Computed values

Q: What does DFT-PBEsol give for TiCuB [P-3m1, #164] (+3% biaxial strain parallel to (0001))?
A: The strain energy per atom is 18.84 meV atom⁻¹ and the ⟨σ∥⟩ (tension positive) is 8.581 GPa.

Q: What does r²SCAN+rVV10 give for GST-124 [R3m, #160] ([1-100], [0001] shear strain component = +1.5%)?
A: The strain energy per atom is 0.306 meV atom⁻¹ and the shear stress τ is 0.222 GPa.

Task: estimate the rev-vdW-DF2+U+SOC result for MnNiSe2O8 [P-3m1, #164] (remark: not the ground state).
Answer: calculated band gap Eg 2.57 eV

Task: estimate the MACE-MPA-0 (machine-learned potential) result for BaAu3Ga [I4mm].
Answer: elastic modulus C44 15.51 GPa, Poisson's ratio (Hill) 0.379, polycrystalline longitudinal sound velocity 2.648 km/s, shear sound speed (polycrystalline) 1.170 km/s and θD^el 135.5 K

Q: What does r²SCAN+SOC give for Lu4ZrAg5 [P4/mmm, #123]?
A: The ΔHf is -0.24 eV per atom.

Task: estimate the PET-OMat-S (machine-learned potential) result for Rh4Ir2In2BC [I4/mmm, #139].
Answer: min. optical phonon freq. at Γ (imag. as negative) 25.65 cm⁻¹

Task: estimate the DFT (LDA) result for Sc4PtZnAlGa [R3m] (remark: doubtful: it includes the strain energy of another functional's geometry).
Answer: ΔHf -0.69 eV per atom

Q: What does DFT (r2SCAN) give for InGa3Al4N8 [P3m1, #156] (pressurized to 3 GPa)?
A: The V/N is 11.2 Å^3/atom.

Q: What does DFT (LDA) give for Ta2Nb3 [I4/mmm, #139]?
A: The electronic DOS in a window of about ±0.2 eV centered on the Fermi energy is 1.425 states/eV per atom.

Q: What does hybrid DFT (HSE06) give for BaIrPbO6 [P312, #149] (remark: doubtful: it includes the strain energy of another functional's geometry)?
A: The ΔHf is -1.20 eV per atom.

Q: What does DFT (r2SCAN) give for gamma-trisilicon tetranitride [Fd-3m, #227] (-1.5% biaxial strain parallel to (111))?
A: The lowest photon energy hν with α ≥ 10 μm⁻¹ is 6.669 eV, the R(589 nm) is 14.18 %, the refractive index at 589 nm is 2.208, the extinction coefficient at 589 nm is 0.000, the refractive index at 193 nm is 2.711 and the extinction coefficient at 193 nm is 0.089.
In experiments on unstrained Si3N4 (phase not stated), the refractive index is 2.1 (single crystal, 298 K, bulk crystalline).

Q: What does HSE06+D3 give for hydrogen chloride [Pnma, #62] (pressurized to 3 GPa)?
A: The maximum first-shell bond length around chlorine is 1.300 Å and the volume strain εV is -24.98 %.

Q: What does PET-OMat-S (machine-learned potential) give for ScIn3C3 [P63/mmc]?
A: The elastic modulus C44 is 56.36 GPa, the Poisson's ratio (Hill) is 0.256, the polycrystalline longitudinal sound velocity is 5.435 km/s, the shear sound speed (polycrystalline) is 3.112 km/s and the θD^el is 410.6 K.

Q: What does hybrid DFT (HSE06) give for BaCu2O2 [I4_1/amd, #141] (under biaxial strain of +3% in the (110) plane, other dimensions fixed)?
A: The mean nearest-neighbor separation is 2.034 Å, the min. O–1NN distance is 1.857 Å and the maximum first-shell bond length around oxygen is 1.857 Å.

Task: estimate the rev-vdW-DF2 result for VI5 [P-1, #2] (pressurized to 6 GPa).
Answer: total magnetic moment per atom 0.06 μB/atom

Q: What does GAM give for Sc2GeTe4 [Fd-3m, #227]?
A: The min. optical phonon freq. at Γ (imag. as negative) is 49.59 cm⁻¹.

Q: What does DFT (r2SCAN) give for InAl2As3 [Cc]?
A: The calculated band gap Eg is 1.71 eV.

Q: What does TPSSh give for Pb3CdSnTe5 [R3m, #160]?
A: The calculated smallest valence-to-conduction band gap at the same k-point is 1.024 eV.

Q: What does DFT-PBEsol give for Li3PO4 [I-42m]?
A: The static εr is 5.5.

Task: estimate the PET-OMat-S (machine-learned potential) result for Ga2Al2N3P [Cm, #8].
Answer: θD^el 595.4 K

Q: What does WC give for VPd6In [P4/mmm]?
A: The total magnetic moment per atom is 0.07 μB/atom.

Task: estimate the DFT (r2SCAN) result for Sc5GeTe4 [I4/m, #87] ([100], [001] shear strain component = +1.5%).
Answer: electronic DOS in a window of about ±0.2 eV centered on the Fermi energy 0.613 states/eV per atom, strain energy per atom 0.516 meV atom⁻¹ and shear stress τ 0.441 GPa

Task: estimate the MACE-MPA-0+D3(BJ) (machine-learned potential) result for SnH3Br [Cmc2_1, #36] (remark: doubtful: it relaxed to a cell whose proportions differ from the given one's by over 8%).
Answer: ΔHf -0.15 eV per atom

Q: What does DFT (r2SCAN) give for Ir8Ni3 [C2/m, #12] (+1.5% [001] uniaxial strain, lateral dimensions fixed)?
A: The electronic DOS in a window of about ±0.4 eV centered on the Fermi energy is 1.179 states/eV per atom, the strain energy per atom is 4.540 meV atom⁻¹ and the longitudinal stress in uniaxial tension (+) or compression (−) is 7.252 GPa.

Q: What does SevenNet-0 (machine-learned potential) give for HfSn2SiO8 [Pmm2, #25]?
A: The V/N is 11.5 Å^3/atom.

Task: estimate the rev-vdW-DF2 result for BaVI4 [P2/m, #10].
Answer: calculated band gap Eg 0.93 eV

Task: estimate the DFT-PBEsol result for Sr2RuFeSe6 [C2/m, #12] (remark: not the ground state).
Answer: theoretical density 6.075 g/cc, mean nearest-neighbor separation 2.599 Å, cell parameter a 12.20 Å, unit-cell parameter b 5.917 Å, c-axis length 7.780 Å and β (conventional cell) 128.3 degrees

Q: What does rev-vdW-DF2 give for NiSe5SF2 [P1, #1]?
A: The V/N is 21.0 Å^3/atom.

Q: What does GW (G₀W₀@r²SCAN) give for ScGaB2O6 [R-3, #148]?
A: The calculated smallest valence-to-conduction band gap at the same k-point is 7.663 eV.

Q: What does DFT (r2SCAN) give for Sc4NiIn3 [P4/mmm] (spins ferromagnetic)?
A: The V/N is 20.7 Å^3/atom.

Task: estimate the MACE-MPA-0 (machine-learned potential) result for Sc4CoPt2Pd [R-3m, #166].
Answer: min. optical phonon freq. at Γ (imag. as negative) 65.14 cm⁻¹

Task: estimate the r²SCAN+D3(BJ) result for C4H4GaI3N2 [P-1, #2] (-0.8% biaxial strain parallel to (001)).
Answer: calculated smallest valence-to-conduction band gap at the same k-point 2.521 eV